Simulation summary

Within r2SCAN+rVV10, a graphene-supported single Nb adatom (remark: functionals disagree on its spin) is found to have a distance to the nearest C atom (at its lowest site) of 2.37 Å, a height above the clean surface's outermost atom (at its lowest site) of 1.99 Å, a Bader charge (at its lowest site) of 0.68 e and a magnitude of its Hirshfeld spin moment (at its lowest site) of 3.48 μB. a single Co adatom on Co(0001) at an C coverage of 0.25 ML was studied in RPBE (remark: the added element's arrangement is assumed), where its distance to the nearest C atom (at the easiest hop's saddle) equals 1.86 Å, its height above the clean surface's outermost atom (at the easiest hop's saddle) equals 0.88 Å, its Bader charge (at the easiest hop's saddle) equals 0.41 e and its magnitude of its Hirshfeld spin moment (at the easiest hop's saddle) equals 1.67 μB. Within r2SCAN+rVV10, an isolated Ta adatom on the bare TaC(100) surface is found to have a distance to the nearest C atom (at its lowest site) of 1.92 Å, a height above the clean surface's outermost atom (at its lowest site) of 1.80 Å, a Bader charge (at its lowest site) of 0.34 e and a magnitude of its Hirshfeld spin moment (at its lowest site) of 0.00 μB. an isolated Rh adatom on the bare TiC(100) surface was studied in r2SCAN+rVV10, where its distance to the nearest C atom (at the easiest hop's saddle) equals 1.91 Å, its height above the clean surface's outermost atom (at the easiest hop's saddle) equals 1.70 Å, its Bader charge (at the easiest hop's saddle) equals -0.22 e and its magnitude of its Hirshfeld spin moment (at the easiest hop's saddle) equals 0.00 μB.